Computed values

rev-vdW-DF2 run on SiH₃SiHSiH₃ on the PF₃-modified CoSi₂(111) slab (silicon termination, initial PF₃ surface density 1.8 per nm²), in-plane cell area 1.12 nm² (remark: an adsorbed state may be short-lived) finished: nearest surface Co distance from adsorbate Si = 2.38 Å, shortest Si_ads–Si_surf distance = 2.76 Å, max. Si-H bond length (adsorbate) = 1.51 Å, longest intra-adsorbate Si-Si bond length = 2.39 Å
rev-vdW-DF2 run on Co/Si-terminated CoSi(100) precovered with 1.9 (EtCp) per nm², with SiH₃ adsorbed, in-plane cell area 1.56 nm² finished: nearest surface Co distance from adsorbate Si = 2.26 Å, shortest Si_ads–Si_surf distance = 2.78 Å, nearest surface Co distance from adsorbate H = 1.56 Å, max. Si-H bond length (adsorbate) = 1.75 Å